Calculated properties

With r2SCAN, we obtain for orthorhombic Al₂SnO₅ (#63) a conduction-band effective mass of 0.41 m_e.
With r2SCAN, we obtain for tetragonal Sc₂MgAl₅ (#123) a net spin moment of 0.0 μ_B/atom.
Calculations on tetragonal Ba₈Zr₇VO₂₄ (#139) with r²SCAN0 (remark: the magnetic order is undecided) yield a net spin moment of 0.0 μ_B/atom.
With r²SCAN+rVV10, we obtain for orthorhombic RbNa₂Bi (#59) a shear modulus of 6 GPa and a modulus of elasticity of 16 GPa.